crystal  case  functional  remark  log10 of the uptake rate on Ru(0001) over that on SiOCH (150 °C)
bare Ru(0001) versus methylated amorphous SiO<sub>2</sub> (a model of SiOCH), with 2.8 Si-CH<sub>3</sub> and 1.4 OH per nm²  initial uptake of tricarbonyl(2,3-dimethylbutadiene)ruthenium after the inhibitor acetylacetone (enol) (100 Pa; a layer with a one-molecule gap in each cell wherever it stays), precursor pressure of 10 Pa  transition-state theory on optB88-vdW//r2SCAN+rVV10 (no better than guessing on published processes)  r2SCAN+rVV10 missed its lab check on sticking probabilities; first steps on ideal surfaces, not a film's selectivity; one patch of a glass that a learned potential made; the slab may have a lower form; this approach missed its lab check on selectivity; uptake on Ru(0001) may be too high; uptake on SiOCH may be too low  10.5